formula & symmetry & system & theory & remark & substitution energy [eV] \\
\hline
tetragonal germanium disulphide & No. 137 & cobalt replacing germanium (Co$_{Ge}$), 1/8 substitution & DFT-PBEsol & doubtful: it includes the strain energy of another functional's geometry & 1.30 \\
orthorhombic NbW$_3$S$_6$Se$_2$ & No. 44 & bismuth replacing selenium (Bi$_{Se}$), 1/4 substitution & HSE06+D3(BJ) & doubtful: the cell isn't fully relaxed & 2.34 \\
rhombohedral Ni$_3$Cu$_3$Al$_2$ & No. 160 & silver replacing copper (Ag$_{Cu}$) (next to 4 Al, 1 Cu and 3 Ni), 1/12 substitution & r2SCAN+SOC & doubtful: it includes the strain energy of another functional's geometry & 0.90 \\
monoclinic BiSb$_3$Se$_4$Te$_2$ & No. 8 & nitrogen replacing selenium (N$_{Se}$) (site 2 of 4), 1/12 substitution & r2SCAN+D3(BJ) & - & 2.63 \\
chalcopyrite cadmium germanium diarsenide & - & tin replacing cadmium (Sn$_{Cd}$), 1/8 substitution & hybrid DFT (HSE06) & doubtful: it includes the strain energy of another functional's geometry & 1.80 \\
triclinic Mg$_2$In$_4$Ga & No. 1 & silicon replacing indium (Si$_{In}$) (site 8 of 8), 1/16 substitution & DFT-PBEsol & - & 0.68 \\
Zn2SiO4-V & Imma & Ga substituting for Zn (site 2 of 3), 1 in 8 & DFT-PBEsol & - & 1.19 \\
monoclinic dizirconium carbide & No. 12 & chlorine replacing carbon (Cl$_{C}$), 1/12 substitution & SevenNet-l3i5 (machine-learned potential) & - & 0.46 \\